Compound	Space group	System	Method	Remark	net μ_spin per cell [μ_B]	Highest spin moment of any atom [μ_B]
AlInB2N4	Pm	neutral point defect Vac_{B} (site 1 of 2), cell size N_atoms = 32	DFT-r2SCAN	-	3	0.527
HfAg2Rb2S4	C222	point defect Sr_{Rb}, 1 in every 8 substituted	DFT (LDA)	doubtful	0.000	0.000
Mn2CaNAs	Cmcm	neutral point defect Vac_{N}, cell size N_atoms = 30	DFT-HSE06	doubtful	0.000	4.346
MgMoN2	P63/mmc	Fe substituting for Mo, 1 in 8	DFT-r2SCAN	doubtful: the moment doesn't fit the electron count, so bands are partly filled on this k-mesh	2.12	3.172